Calculated properties

crystal  symmetry  system  theory  remark  mean electron mass [electron masses]  measured
GePb₃SSe₂Te  -  two-dimensional (2D) nanosheet, uniaxial strain εxx = -0.75%, x ∥ shortest lattice vector  GLLB-SC  -  0.16  -
hafnium(IV) sulfide  P6₃mc, no. 186  -  r²SCAN+D3(BJ)  -  0.63  -
AgAsClGa  I2₁2₁2₁, no. 24  -  GGA-PBE  -  0.10  -
GeO₈Sn₃  Pmmm, no. 47  -  mBJ  -  0.24  -
MoSSe  -  two-dimensional (2D) nanosheet, +3% in-plane biaxial strain  r²SCAN  -  0.41  -
3R-moly disulfide  R3m, no. 160  -  GFN1-xTB (tight binding)  doubtful: it relaxed to a cell whose proportions differ from the given one's by over 8%  0.80  MoS2 (P63/mmc): electron mass 0.85 m_e (approximate, electron-doped surface layer, density of order 1e13 cm-2, ARPES)
K₂NbO₆Ta  P4mm, no. 99  under biaxial strain of +1% in the (001) plane  revPBE  doubtful  0.43  -
WSSe  Cm  -  DFT-LDA  doubtful  0.47  -